Computed values

| Crystal | Space group | Case | Method | Remark | Result |
|---|---|---|---|---|---|
| monoclinic Ag2SiTe3 | P2_1/c | - | PBEsol | without LO-TO splitting | top zone-centre optical mode 368 cm⁻¹ |
| orthorhombic Fe2SnPb3 | Fmm2 | - | PBEsol | - | atomic volume 20.6 Å^3/atom |
| tetragonal Na2CdGeO4 | I-4 | - | PBEsol | - | θD from the mean sound velocity 307.6 K |
| trigonal Ba3Ti2MnO9 | P-3m1 | point defect Mn_Ti×, supercell size: 45 atoms | r2SCAN | - | mean radial displacement of the defect's first coordination shell (positive outward) -0.028 Å |
| tetragonal Sr2RhAuN | P4/mmm | - | LDA | - | average DOS within approximately ±0.4 eV of the Fermi level 0.388 states/eV per atom |
| Mo2CoB2 | - | (100) thin film, ca. 11 Å thick, outermost cobalt exchanged for rhodium | HSE06 | - | computed energy band gap 0.00 eV |
| Mg3Cd2Zn3Se8 | Pm | - | DD-PBE0 | - | computed maximum gap around the Fermi energy 2.488 eV; computed HOMO-LUMO energy gap ΔEHL 2.488 eV |
| tetragonal Ga4AlSb5 (100) | I-4m2 | slab thickness = 6.5 Å | PET-OMAD-S (machine-learned potential) | - | surface energy σ 0.54 J m⁻² |